First-principles data

At the PBEsol ΔSCF on r²SCAN+rVV10 geometries level, an S atom (in Cl3HSW; bonded to H and W) of the adsorbed product of the step O-WCl4* + H2S → O-WCl3(SH)* + HCl (earlier: WCl5 binds at O-H and loses Cl as HCl) on (101) surface of α-cristobalite SiO2 with a single-silanol density of 4.9 nm⁻² (surface concentration Γ = 0.61 nm⁻²) (remark: not checked against measurements; the product may have lower forms) shows a ΔEB(S 2p3/2) relative to S bound to 2 H in H2S(g) of -1.13 eV. At the r²SCAN molecular dynamics level, one impact of a neutral 5 eV Cl atom on clean (-111) surface of monoclinic HfO2 (incidence along the surface normal, lateral distance 0.80 Å to the O atom 1.2 Å below the top and 1.59 Å to the Hf atom 1.2 Å below the top, slab temperature 0 K) (remark: one trajectory, not a mean) shows a Cl projectile depth at deepest penetration (from the topmost host atom, positive downward) of -0.16 angstrom, a smallest projectile–Hf internuclear distance during the collision of 2.08 angstrom and a smallest projectile–O internuclear distance during the collision of 2.05 angstrom. According to r²SCAN+rVV10, a gain peak (mostly the rock of CH3 bonded to C) in the infrared difference spectrum (after less before, reacting groups only, field normal to the surface, 20 cm-1 line width) of the step ZnEt2 → ZnEt* + Et* on bare Ir(111) (1.0 nm² cell) (remark: not checked against measurements; noisy force constants; the product may have lower forms) has an increase in infrared intensity per cell (equivalent single line of the same height) of 49 km/mol. At the binary-encounter-Bethe (BEB) theory on G0W0 levels//ωB97X-D3(BJ) level, gaseous Zr(NMe2)4 (name: tetrakis(dimethylamido)zirconium (TDMAZ)) (remark: not checked against measurements) shows an electron-impact total ionization cross section (TICS) at 8 eV of 0.106 Å², an electron-impact total ionization cross section (TICS) at 10 eV of 1.57 Å², an electron-impact total ionization cross section (TICS) at 12 eV of 3.49 Å², an electron-impact total ionization cross section (TICS) at 15 eV of 7.47 Å², an electron-impact total ionization cross section (TICS) at 20 eV of 16.5 Å² and an electron-impact total ionization cross section (TICS) at 30 eV of 29.2 Å². At the r²SCAN+rVV10 on rev-vdW-DF2 geometries level, an ordered monolayer of the alkyne C12H5F17 (R-C≡CH → RCC* + ½ H2, R = 1H,1H,2H,2H-perfluorodecyl) on bare (100)-oriented copper surface (1-molecule cell, 2.25 molecules/nm²) (remark: not checked against measurements) shows a monolayer formation energy per molecule from the uncoated substrate and the vapor (negative values favorable) of -2.23 eV and a bare-surface work function Φ0 of 4.65 eV. According to HSE06 hybrid DFT, Si on C's site near the interface of nitrided SiO2 on the polar faces of 4H-SiC (3.1 Å into the 4H-SiC from interface 2, the C face, (000-1), of 4H-SiC against nitrided SiO2, at a site bonded to 4 Si) (remark: one site in one model) has a net magnetic moment (spin only) in charge state +1 of 1 μB, a minimum bond length at the Si atom (Si–C bond), charge state +1 of 2.010 angstrom, an IAO partial charge on Si (charge state +1) of 0.01 e and a largest Hirshfeld-projected spin on any one atom, an C atom, charge state +1 of 0.51 μB. At the PBEsol (partly with r²SCAN force constants) + T-matrix level, O on As's site in zinc-blende GaAs (space group F-43m) (charge -1, O relaxed off the site) (remark: not checked against measurements; the defect's scattering is probably a little low; a charged defect's resonance can depend on the cell's size; from a small supercell, whose images affect the defect strongly; rough, as an atom is too loosely held to be harmonic) shows a lowest-lying phonon scattering resonance frequency, phase-shift derived, sharp or broad of 0.60 THz. According to DD-r²SCAN, a defect pair of antisite Si on the C sublattice and a C vacancy defect (Si_C–Vac_C) in 4H-carborundum (space group P63mc, no. 186) (one C(h) and one C(k) site, total magnetic moment 1 μB in charge state +1 and 0 μB in charge state 0, metastable configuration for charge +1) has a mass-weighted atomic displacement between the relaxed +1 and 0 charge states of 1.86 amu^½ Å and a largest atomic displacement between the +1 and 0 charge states of 0.21 angstrom. According to r²SCAN-D4/SMD//B3LYP-D4, the aqueous cleavage of the Si-O bond of Si(NH2)3-OSiH3 (a cluster model of silicon oxynitride) by water (helped by NH3) (3 further explicit waters, etchant at 1 mol/L, associative path) (remark: this method missed its lab check) has a reactant-complex free energy at 25 °C, referenced to the free reactants of 13.9 kJ/mol, a ΔG at 25 °C from the separated reactants to the first transition state (Si–O bond formation with hydrogen transfer) of 34.2 kJ/mol, a ΔG for forming the first intermediate, an adduct, from the separate reactants at 25 °C of 35.7 kJ/mol, a Gibbs energy ΔG of the 2nd intermediate (addition complex) relative to the infinitely separated reactants at 25 °C of -14.4 kJ/mol, a ΔG(separated reactants → Si-O cleavage TS3) at 25 °C of 51.1 kJ/mol and a ΔG of the product complex vs. separated reactants (25 °C) of -29.3 kJ/mol. According to DD-PBE0 on HSE06 geometries, a defect pair of a substitutional In dopant and interstitial Cr (In_Si–Cr_i) in diamond cubic elemental silicon (space group Fd-3m, no. 227) (charge 0, spin 5/2, about C3v symmetry, nucleus: Si with 4 Si at 2.35 to 2.36 Å, 4.52 Å from the atom with the most spin, mean of 3 alike) (remark: the isotropic part lacks core polarization) has an isotropic hyperfine constant a(²⁹Si) of -3.76 MHz and a ²⁹Si anisotropic hyperfine parameter b (with A∥ = a + 2b) of -0.19 MHz. According to TASK, oxygen vacancy near the GeO2/Ge(001) interface (2-coordinated site (all Ge) in amorphous GeO2, 4.8 Å away from interface 1) (remark: one site in one model; one charge is only metastable; the same calculation in HSE06 missed its lab check) has a thermodynamic transition level ε(+1/0) relative to the Ge valence band maximum of -0.63 eV and a thermodynamic transition level ε(0/-1) relative to the Ge valence band maximum of 1.14 eV. According to r²SCAN ΔSCF on r²SCAN+rVV10 geometries, a C atom (in C5H7O2; bonded to O and 2 C; one of 2 alike) of reacted acetylacetone (enol) (split into C5H7O2 (on Zn) and H (on O)) on ZnO(10-10) (wurtzite, clean surface) (surface concentration Γ = 0.75 nm⁻²) (remark: not checked against measurements; other products may be lower) has an initial-state part of the C 1s shift (relative to C bonded to O and 2 C in gaseous Hacac, C-O 1.25 Å, C-C 1.43 to 1.50 Å) of 0.70 eV. At the PBEsol on rescaled r²SCAN geometries level, one S atom captured by the W monovacancy in tungsten monocarbide (WC) (space group P-6m2, no. 187) (remark: not checked against measurements) shows a log10 of the vacancy concentration per host atom required to trap 50% of the S at 100 °C of -79.4, a log10 of the vacancy concentration per host atom required to trap 50% of the S at 400 °C of -44.3 and a log10 of the vacancy concentration per host atom required to trap 50% of the S at 800 °C of -28.0. At the r2SCAN meta-GGA level, a Ga atom (with a share of the trapped electrons; neighbours O at 1.87, 1.89 and 1.91 Å; nearest metal Ga at 2.53 Å; 2.46 Å from the defect) at interstitial H (charge -1; as a hydroxyl; nearest metals Ga at 2.5 Å, Ga at 2.6 Å, In at 2.6 Å, Ga at 2.8 Å and In at 2.8 Å) in a-In-Ga-O (cation ratio In:Ga = 1:2) (remark: a learned potential made the glass; metals trap two of the electrons, and in HSE06 such forms are almost never as stable as charge +1; includes a lasting rearrangement of the glass) shows a s-electron gain inside the atomic sphere vs. the same atom with no defect of 0.11. At the TASK on r²SCAN+rVV10 geometries level, a shorted capacitor of polar (Pca21) ZrO2 (001) between Mo(110) electrodes (8 cation planes thick, bcc Mo strained to fit the film, abrupt single-domain model, polarization counted from cubic fluorite, with 1/2 O removed for each outermost cation at its top interface, polarized away from the top interface) (remark: not checked against measurements) shows an out-of-plane E-field in the film (negative if depolarizing) of 0.5 MV/cm. At the binary-encounter-Bethe (BEB) theory on G0W0 levels//ωB97X-D3(BJ) level, gaseous CuCp(PH3) (name: (cyclopentadienyl)(phosphine)copper) (remark: not checked against measurements) shows an electron-impact total ionization cross section (TICS) at 50 eV of 19.4 Å², an electron-impact total ionization cross section (TICS) at 70 eV of 20.7 Å², an electron-impact total ionization cross section (TICS) at 100 eV of 20.5 Å², an electron-impact total ionization cross section (TICS) at 200 eV of 17.0 Å², an electron-impact total ionization cross section (TICS) at 500 eV of 10.6 Å² and an electron-impact total ionization cross section (TICS) at 1000 eV of 6.60 Å². At the HSE06 hybrid DFT level, a defect pair of a substitutional C impurity at the O site and a substitutional Mg impurity at the Al site (C_O–Mg_Al) in corundum (aluminum(III) oxide) (lowest-energy configuration for each charge state) (remark: the supercell may bias an open shell's anisotropy; its two charges lie on unlike sites or axes; not checked against measurements) shows a thermodynamic transition level ε(+1/0) relative to the valence band maximum at a hydrostatic volumetric strain of -1.5% of 3.355 eV, a thermodynamic transition level ε(+1/0) relative to the valence band maximum at a hydrostatic volumetric strain of +1.5% of 3.305 eV, a (+1/0) charge transition level above the VBM at +2% biaxial strain in the (001) plane of 3.188 eV, a defect level E(+1/0) − Ev in the most stable orientation, uniaxially stressed along [100] to -1% strain of 3.337 eV and a defect level E(+1/0) − Ev in the most stable orientation, uniaxially stressed along [100] to +1% strain of 3.359 eV. According to LAK on r²SCAN geometries, a Ga atom (with a share of the trapped electrons; neighbours O at 1.85, 1.94, 2.01 and 2.19 Å; nearest metal Ga at 2.49 Å; 1.51 Å from the defect) at an O vacancy (charge 0; the missing O was bonded to 3 Ga; nearest metals Ga at 1.5 Å, Ga at 1.5 Å, Ga at 2.0 Å, Ga at 3.2 Å and Zn at 3.3 Å) in amorphous Ga-Zn oxide (Ga:Zn = 5:1) (remark: such values missed their lab check; a learned potential made the glass) has a ⁷¹Ga QCC (C_Q) of -30.6 MHz and an electric field gradient asymmetry parameter of 0.39. At the r2SCAN meta-GGA level, the Al-S complex formed by replacing two Mo atoms with one Al and one S in molybdenum (Mo) (space group Im-3m, no. 229) (108-site supercell, pair separation 3.07 Å, lattice-site separation 3.15 Å, 4 common host neighbors) shows a shortest sulfur-molybdenum distance of 2.49 angstrom and an off-centre shift of sulfur relative to its lattice site of 0.24 angstrom. According to r²SCAN+rVV10, the reaction O-H* + Zr(NMe2)4 → O-Zr(NMe2)3* + HNMe2 (first ligand exchange) on hydroxylated anatase TiO2(001) (4.7 terminal OH nm⁻²) (1.28 nm² supercell) (remark: not checked against measurements; other bonds change too) has an overall reaction energy, from separated reactants to separated products of -2.75 eV, a reaction energy to the adsorbed product state, referenced to the separated reactants, before desorption of -3.78 eV and a desorption energy of the gas-phase product of 1.03 eV. According to HISS, a vacant Si site near the interface between a pseudomorphic Si0.5Ge0.5 layer and its Si(001) substrate (Si side of interface 1, 7.5 Å in, site bound to 4 Si) (remark: one site in one model; shallow levels aren't counted) has a most stable defect charge state with the Fermi energy at the valence-band maximum of Si0.5Ge0.5 of 0.00 e and a stable charge state for the Fermi level at the Si0.5Ge0.5 conduction band minimum of -2 e. At the r2SCAN meta-GGA level, Os diffusion via vacancies in tungsten silicide (WSi2) (space group I4/mmm, no. 139) (substitutional on the W site, paired with V_W) (remark: not checked against measurements; may not be converged with the cell's size) shows an Eb(solute–vacancy), with Eb > 0 for attraction of 0.24 eV. According to HSE06 hybrid DFT, a substitutional Ni impurity at the Al site (Ni_Al) in wurtzite aluminium nitride (space group P63mc, no. 186) (charge state -1, S = 1, approximately Cs symmetry) has an integrated spin density summed over all Al sites of 0.03 electrons, an integrated spin density summed over all N sites of 0.25 electrons and an integrated spin density summed over all Ni sites of 1.72 electrons. According to DFT (PBEsol), intragranular diffusion of Pt in bulk Rh (remark: the same calculation in r2SCAN missed its lab check) has a sum of migration energy and any defect formation energy of 3.98 eV. According to HSE06 ΔSCF on r²SCAN geometries, a substitutional Ir impurity at the Ge site (Ir_Ge) in tetragonal germanium(IV) oxide (charge -1, atom: Ge with 6 O at 1.84 to 1.93 Å, 2.9 Å from the defect) (remark: such values missed their lab check) has a change in germanium 2p binding energy from its perfect-crystal value of -0.62 eV. At the optB88-vdW//rev-vdW-DF2 level, AlH(CH3)2* → Al(CH3)2* + H* over Al-terminated RuAl(100) in the presence of 1.9 PF3 per nm² (supercell area of 1.07 nm²) (remark: the same calculation in rev-vdW-DF2 missed its lab check on clean surfaces' barriers) shows an ETS − E(separately adsorbed products) of 0.40 eV, an apparent activation energy relative to the gas-phase reactant of -1.28 eV and a transition-state destabilization relative to the clean surface, both energies referenced to the gas (positive = less stable) of -0.36 eV. At the r²SCAN ΔSCF on r²SCAN+rVV10 geometries level, a Si atom (in C4H13N2Si; bonded to H and 2 N, and to O of the surface) of the adsorbed product of the step O-H* + SiH(NMe2)3 → O-SiH(NMe2)2* + HNMe2 on hydroxylated (-111) surface of monoclinic ZrO2 with 4.5 bridging OH groups per nm² (surface concentration Γ = 0.75 nm⁻²) (remark: not checked against measurements; the product may have lower forms) shows a shift in Si 2p3/2 binding energy relative to Si bonded to H and 3 N in SiH(NMe2)3 gas of -0.14 eV, an initial-state part of the Si 2p3/2 shift (relative to Si bonded to H and 3 N in gaseous SiH(NMe2)3) of 0.88 eV and a final-state (screening) part of the Si 2p3/2 shift (relative to Si bonded to H and 3 N in gaseous SiH(NMe2)3) of -1.02 eV. At the r²SCAN on r²SCAN+rVV10 geometries level, an N atom (in C6H6N; bonded to H and C, and to 2 La of the surface) of the adsorbed product of the step OH* + aniline → NHPh* + H2O on hydroxylated (0001) surface of hexagonal La2O3 with 10.0 OH groups per nm² (surface concentration Γ = 0.83 nm⁻²) (remark: one of several forms of this termination; the surface is metastable, as it has a lower form; the product may have lower forms) shows a N Bader charge (ground state) of -1.40 e. According to binary-encounter-Bethe (BEB) theory on G0W0 levels//ωB97X-D3(BJ), gaseous SiH2Cl (name: chlorosilyl radical) (remark: not checked against measurements) has a kiz (Maxwellian, Te = 2 eV) of 2.5e-16 m³/s, a kiz (Maxwellian, Te = 3 eV) of 1.9e-15 m³/s, a kiz (Maxwellian, Te = 5 eV) of 1.2e-14 m³/s and a kiz (Maxwellian, Te = 10 eV) of 6e-14 m³/s. At the RPBE//r²SCAN+rVV10 level, the removal of one surface atom as SiCl4(g) on Cl-adsorbed β-Si3N4(0001) (rearranged, initially bare, 4.0 atoms/nm²) (1.50 nm² supercell) (remark: not checked against measurements; a rebuilt layer, which a real surface needn't reach; an upper bound) shows a lowest-energy removal cost among the sites examined, any ligands taken off the surface of 5.89 eV. According to HSE06 on r²SCAN+rVV10 geometries, polar orthorhombic (Pca21) ZrO2 with Y on 3.12% of the cation sites and H on 1.56% of the anion sites (stress-free, one quasi-random Zr31YO63H cell, uniform polarization reversal with the polar and spacer layers swapping roles) has a calculated band gap (at the transition state) of 5.6 eV. According to PBEsol with a finer k-mesh on r²SCAN+rVV10 geometries, (0001)-oriented wurtzite Al0.67Sc0.33N between short-circuited (001)-oriented VN electrodes (single-domain film of 8 cation layers, zigzag-chain ordering of the minority cation, abrupt interfaces, rocksalt VN coherently strained to the film) (remark: the same calculation in HSE06 missed its lab check; sensitive to spin) has an electron barrier height for polarization directed away from the interface of 1.15 eV, an electron barrier height for polarization directed toward the interface of 0.47 eV, a depth of the valence-band maximum below the electrode Fermi level (P away from the interface) of 1.38 eV and a p-type Schottky barrier with polarisation pointing towards the interface of 2.06 eV.